Calculated properties

CsKMg2SbAs [Imm2]; mBJ; electron effective mass 0.37 m0
ZrPd2Si2 [Cmc21], (010) surface, 11.2 Å film; HSE06; calculated band gap 0.0 eV
Co2PtPd [P4/mmm], (110) surface, 3.7 Å film; HSE06; calculated band gap 0.0 eV
Cl3LiMn [R-3, No. 148]; r2SCAN+rVV10; total magnetic moment per atom 1.0 Bohr magnetons per atom
CuIr2Sc3 [Cmmm, No. 65], (100) face, 4.6 Å slab; LDA; DOS within ~0.2 eV of E_F 0.793 states/eV per atom
Al8YZr3 [P3m1, No. 156], substitutional sodium impurity at the zirconium site (Na_Zr) (next to 12 Al, 3 Y and 1 Zr), substituted fraction x = 1/9; PET-OMat-S (machine-learned potential); substitution energy E_sub 1.6 eV
C9Mg2Nb16 [Cm, No. 8], distant dopant pair; HSE06; DOS within ~0.4 eV of E_F 0.393 states/eV per atom
MgNi4Sc5 [P4/mmm, No. 123], (110) face, 8.9 Å slab; r²SCAN; surface energy γ 1.3 J/m^2
HfN3NbTi [P3m1, No. 156], (11-20) face, 9.3 Å slab; HSE06; calculated band gap 0.0 eV
stannite-type silver zinc tin sulfide, substitutional ruthenium impurity at the silver site (Ru_Ag), substituted fraction x = 1/10; LDA (remark: doubtful: the run may have ended in a false, metastable or unconverged electronic or spin state); total spin magnetic moment of the cell 0.007 μB; maximum atom-resolved spin moment 0.002 μB
hexagonal WSi2 [P6222], Ir substituting for W, 1 in 9; BLYP (remark: doubtful: it includes the strain energy of another functional's geometry); substitution energy E_sub 1.0 eV
AgHfPt6 [P4/mmm, No. 123], neutral hafnium vacancy (V_Hf), 32-atom supercell, referenced to the pure elements; PBEsol; defect formation enthalpy ΔH_f 5.9 eV
LaZnAl2Si [I4mm]; PBEsol; DOS within ~0.4 eV of E_F 0.455 states/eV per atom
Li2MnO6Te [C2, No. 5], neutral lithium vacancy (V_Li) (6-fold site), 30-atom supercell, referenced to the pure elements; mBEEF (remark: doubtful: it includes the strain energy of another functional's geometry); defect formation enthalpy ΔH_f 4.4 eV
Ba2Ga6PdPt [R-3m, No. 166], substitutional mercury impurity at the gallium site (Hg_Ga), substituted fraction x = 1/18; HISS; DOS within ~0.4 eV of E_F 0.215 states/eV per atom
CuMgP2Y [P3m1, No. 156]; r²SCAN; electron effective mass 0.45 m0
AsHgP [P3m1, No. 156]; PET-MAD-S 1.6 (machine-learned potential) (remark: without LO-TO splitting); ω_max(Γ) 372 cm⁻¹
Na2PtSe2 [Cmc21, No. 36], (100) face, 7.4 Å slab; r2SCAN-L; CBM depth below vacuum 3.2 eV
Pd3Se4Tl2 [Fmmm, No. 69], (110) face, 10.8 Å slab; LAK (remark: doubtful: it includes the strain energy of another functional's geometry); surface energy γ 0.6 J/m^2
PdRuZr2 [P4/mmm, No. 123], (110) face, 9.1 Å slab; HSE06; work function φ 4.0 eV
In5Ga3TeSe7 [Pm], neutral Se-on-Ga antisite (site 3 of 3), 32-atom cell, from the pure elements; rVV10; defect formation enthalpy ΔH_f 2.0 eV
Ga3Mg3Zr2 [Pmmm, No. 47], substitutional cadmium impurity at the magnesium site (Cd_Mg) (site 1 of 3), substituted fraction x = 1/12; LDA (remark: doubtful: it includes the strain energy of another functional's geometry); substitution energy E_sub -0.2 eV
Ag4Cu3 [R3m, No. 160], neutral silver self-interstitial (Ag_i), 28-atom supercell, Ag-rich conditions; N12 (remark: doubtful: it includes the strain energy of another functional's geometry); defect formation enthalpy ΔH_f 1.9 eV
CuO6RhSr2, (100)-oriented film, thickness ≈ 10 Å, C substituted for the outermost O; PBEsol; work function φ 5.0 eV
In5Rh [I4/mcm, No. 140], substitutional lead impurity at the indium site (Pb_In) (10-fold site), substituted fraction x = 1/20; HSE12 (remark: doubtful); DOS within ~0.4 eV of E_F 0.330 states/eV per atom
CuPd2V [P4/mmm, No. 123]; r²SCAN; lattice parameter a 2.732 angstrom; lattice parameter c 7.272 angstrom; density ρ 10.01 g cm⁻³; nearest-neighbor distance averaged over all atoms 2.652 angstrom; closest atom–atom distance 2.650 angstrom
Al2Ta3W3 [Pmm2, No. 25]; MS1; DOS within ~0.4 eV of E_F 0.831 states/eV per atom
Sc5Ga2N7 [C2/m]; HSE06; lattice parameter a 9.931 angstrom; lattice constant b 4.444 angstrom; lattice parameter c 6.918 angstrom; density ρ 5.069 g cm⁻³; nearest-neighbor distance averaged over all atoms 2.149 angstrom; angle between the a and c axes of the conventional cell 97.31 °
Cl5Fr2MoO [I4mm, No. 107], neutral chlorine self-interstitial (Cl_i), 36-atom supercell; PBEsol (remark: doubtful); total spin magnetic moment of the cell 3 μB
MgZn6Se5Te2 [R3m], Sb substituting for Zn (site 2 of 6), 1 in 18; r²SCAN; lattice parameter a 4.102 angstrom; lattice parameter c 72.48 angstrom; mean dopant-site bond length (CN = 4) 2.993 angstrom; relative change in mean atomic volume 0.833 %
Pt3S2Se3Te [Cm, No. 8], atomically thin sheet, 2L; BEEF-vdW (remark: doubtful); valence band maximum below the vacuum level 5.1 eV
In3Te4 [R-3m], Pd substituting for In (site 1 of 2), 1 in 12; r2SCAN+rVV10; DOS within ~0.4 eV of E_F 0.289 states/eV per atom